Simulation summary

[vdW-DF2] AsGa2Sb(11-20) slab in P3m1, t_film = 4.2 Å (remark: doubtful: it includes the strain energy of another functional's geometry): γ_surf = 0.30 J/m²
[LDA] B2NP(11-20) slab in R3m, t_film = 5.8 Å (remark: doubtful: it includes the strain energy of another functional's geometry): γ_surf = 0.37 J/m²
[PET-OMat-S (machine-learned potential)] Al2AsP(11-20) slab in R3m, t_film = 13.9 Å: γ_surf = 0.77 J/m²
[PBEsol] O2Rh(100) slab in P4_2/mnm, t_film = 6.7 Å: γ_surf = 1.76 J/m²
[PET-OMat-S (machine-learned potential)] GaAlO3 in R-3, (0001) surface, 17.7 Å film: γ_surf = 0.92 J/m²
[PBEsol] Bi2O2Se in I4/mmm, (101) surface, 3.7 Å film: γ_surf = 0.41 J/m²
[optB88-vdW] hexagonal O3Y2(0001) slab in P-3m1, t_film = 11.6 Å (remark: doubtful: it includes the strain energy of another functional's geometry): γ_surf = 1.02 J/m² [experimental value: O3Y2 (cubic, Ia-3): mean surface energy = 1.66 J/m² (surface enthalpy)]
[r²SCAN] chalcopyrite-type N2NaP(110) slab, t_film = 10.5 Å (remark: doubtful: it includes the strain energy of another functional's geometry): γ_surf = 1.56 J/m²
[PBEsol] C3Ta2V(010) slab in Immm, t_film = 4.4 Å: γ_surf = 1.87 J/m²
[SevenNet-0 (machine-learned potential)] Ge2Nb(001) slab in I4/mmm, t_film = 4.2 Å: γ_surf = 0.84 J/m²
[MACE-MPA-0 (machine-learned potential)] bcc Hg(001) slab, t_film = 5.7 Å: γ_surf = 0.09 J/m²
[PBEsol] NiSi(010) slab in Pmmn, t_film = 9.8 Å: γ_surf = 1.93 J/m²
[MACE-MPA-0 (machine-learned potential)] Li2Si(11-20) slab in R-3m, t_film = 8.6 Å: γ_surf = 0.59 J/m²
[PBEsol] CuTe2I in P21/c, (100) surface, 7.9 Å film: γ_surf = 0.58 J/m²
[PBE] MnFe2Ni3 in Pmmm, (110) surface, 8.1 Å film (remark: doubtful: it includes the strain energy of another functional's geometry): γ_surf = 2.21 J/m²
[MACE-MPA-0+D3(BJ) (machine-learned potential)] MgTe2Zn(11-20) slab in R3m, t_film = 11.0 Å: γ_surf = 0.43 J/m²
[PET-OMat-S (machine-learned potential)] Ge2STe in Cm, (010) surface, 8.0 Å film: γ_surf = 0.21 J/m²
[PBE] As2Pt(11-20) slab in P-3m1, t_film = 7.2 Å: γ_surf = 0.75 J/m²
[SevenNet-0 (machine-learned potential)] Al4Li5(11-20) slab in P-3m1, t_film = 4.5 Å: γ_surf = 0.66 J/m²
[PBE] MgO2Zn(010) slab in Cmmm, t_film = 11.8 Å: γ_surf = 3.05 J/m²
[r²SCAN] BiBrCdS2(100) slab in C2/m, t_film = 13.3 Å: γ_surf = 0.38 J/m²
[PBE] rock-salt NTi(001) slab in Fm-3m, t_film = 4.2 Å: γ_surf = 1.37 J/m²
[optB86b-vdW] W in Im-3m, (111) surface, 6.4 Å film (remark: doubtful: it includes the strain energy of another functional's geometry): γ_surf = 4.08 J/m² [experimental value: W (Im-3m): mean surface energy = 2.8 J/m² (solid-vapor surface)]
[SCAN] AlInSb2(11-20) slab in R3m, t_film = 9.1 Å (remark: doubtful: it includes the strain energy of another functional's geometry): γ_surf = 0.53 J/m²